tetragonal RhPd8 (I4/mmm, tetragonal), (110) surface plane, 17.4 Å thin film by SevenNet-l3i5 (machine-learned potential) => surface energy 1.1 J/m²